Computed values

GGA-PBEsol gives Sc₅GaN₆ (space group C2/m, monoclinic) (remark: doubtful) a m_e* of 0.27 m₀. HISS predicts that Hf₃ZrS₂Se₆ (space group Pm, monoclinic) has a m_e* of 0.51 m₀. rev-vdW-DF2 predicts that WMoSTe₃ (space group P2₁/m, monoclinic) (remark: doubtful) has a m_e* of 0.64 m₀. TASK gives SrCaGe₄O₁₀ (space group P1, triclinic) a m_e* of 0.39 m₀.